Simulation summary

HfO$_2$(001) (monoclinic, hydroxylated, bridging OH at 7.6 nm⁻²), F atom (in C4HF6; bonded to C; F-C 1.36 Å; one of 3 alike) of reacted hexafluorobutadiene (turned into C4HF6 (with H from the slab, on Hf and O)), coverage 0.95 per nm² by r2SCAN ΔSCF on r2SCAN+rVV10 geometries (remark: not checked against measurements; other products may be lower) → core-level F 1s binding-energy shift (relative to F bonded to C in gaseous C4F6, a mean over 6 such atoms) -1.70 eV, initial-state part of the F 1s shift (relative to F bonded to C in gaseous C4F6, a mean over 6 such atoms) -0.51 eV, final-state (screening) part of the F 1s shift (relative to F bonded to C in gaseous C4F6, a mean over 6 such atoms) -1.19 eV